r2SCAN gives ordered Zn<sub>0.5</sub>Cd<sub>0.5</sub>Se (P3m1) (SL with (m, n) = (3, 3)) a density ρ of 5.418 g/cm^3, an avg. NN distance r<sub>NN</sub> of 2.527 angstrom, an a of 4.152 angstrom, a lattice constant c of 20.68 angstrom, a mean separation ⟨d⟩ between cadmium and its 4 closest neighbors of 2.620 angstrom and a mean separation ⟨d⟩ between zinc and its 4 closest neighbors of 2.499 angstrom.